Computed values

| Formula | Space group | Theory | Average volume per atom [Å³ per atom] |
|---|---|---|---|
| Sr2IrAgC | P4/mmm | r²SCAN | 23 |
| NiAsTe | Pmn2₁ | LDA | 19 |
| Ca₂ZnO₂ClBr | I4mm | vdW-DF-C09 | 17 |
| PdNi₂Al | P4/mmm | rMS-RPBEl | 12 |
| SnGeSTe | Pmn21 | LDA | 25 |
| Rb2K2HgP2 | R-3m | PET-MAD-S 1.6+D3(BJ) (machine-learned potential) | 37 |
| Ti₂CoAl₃ | P4/mmm | r²SCAN | 14 |
| Cd₃HgZn₂Te₅Se | Cm | optPBE-vdW | 33 |